Calculated properties

Compound  Case  Functional  Remark  Result
WCl$_6$ on Ru(0001) with every fcc hollow filled by H  molecularly adsorbed at 0.99 per nm²  vdW-DF2  not checked against measurements  adsorption energy (negative if bound) -0.65 eV
ferroelectric Bi$_2$O$_9$SrTa$_2$  Sb$_{Sr}$ center  DFT-HSE06  the host's gap is unsure  (+/3+) defect level above the top of the valence band 1.35 eV; (+/3+) defect level below the bottom of the conduction band 2.43 eV